Computed values

crystal & system & theory & remark & result \\
\hline
bare silicon (001) surface with a 2×1 reconstruction & band of the wag of SiH2 bonded to C and Ge (mixed with the rock of CH3 bonded to Si; Si-C stretch of CH3 bonded to Si; one mode per cell) at the reacting site after the step SiH3CH3(g) → SiH2CH3* + H* (at the two atoms of one dimer (bare Si and bare Ge)), computational cell 2.4 nm² in area & r2SCAN+rVV10 & the product may have lower forms & harmonic vibrational wavenumber ν̃ 669 cm^-1; vibrational wavenumber in the harmonic approximation with hydrogen exchanged for deuterium 492 cm^-1 \\
(101) surface of α-cristobalite SiO₂ with 4.9 Q³ silanols/nm² & band of the antisymmetric deformation of CH3 bonded to Ga (4 modes per cell) at the reacting site after the step O-SiMe3* + GaMe3 → O-GaMe2* + SiMe4 (earlier: SiMe3(NMe2) binds at O-H and loses NMe2 as HNMe2), computational cell 1.6 nm² in area & r2SCAN+rVV10 & such values missed their lab check in r2SCAN+rVV10; the product may have lower forms & intensity-weighted average harmonic wavenumber 1448 cm^-1; vibrational wavenumber in the harmonic approximation with hydrogen exchanged for deuterium 1046 cm^-1 \\